formula  space group  method  E_f [eV atom⁻¹]  expt.
hexagonal O3SY2Zn  P6_3mc  DFT (r2SCAN)  -2.98  -
scheelite-type O4RbTc  -  DFT (r2SCAN)  -1.85  -
cubic Pt3Tl  Pm-3m  r²SCAN+rVV10  -0.07  -
monoclinic ClTeY  P2_1/m  vdW-DF-cx  -1.81  -
tetragonal K2MgSiTe4  I-42m  DFT (r2SCAN)  -0.88  -
orthorhombic B6Ba3Rh7  F222  DFT (r2SCAN)  -0.52  -
orthorhombic IrPaZn  Pnma  DFT (PBEsol)  -0.61  -
NaHSeO4  P21/c  DFT (r2SCAN)  -1.15  NaHSeO4 (phase not stated): formation enthalpy = -821.4 kJ/mol, or -1.2162 eV/atom (298 K)
monoclinic Al7Cu5HZr  Cm  DFT (r2SCAN)  -0.28  -
tetragonal GeRh3Zn2  P4/nmm  DFT (r2SCAN)  -0.56  -
M'-type GdO4Ta  -  DFT (r2SCAN)  -3.51  -
CsCaRh4Ge4  P4/mmm  DFT (r2SCAN)  -0.69  -
tetragonal Cl4CuGa  P-42c  DFT (r2SCAN)  -1.07  -
Pt3Cd  Pm-3m  DFT (PBE)  -0.18  -
orthorhombic AsTeZr  Immm  r²SCAN+rVV10  -1.04  -
orthorhombic MgO6Pt3  Cmmm  DFT (r2SCAN)  -1.13  -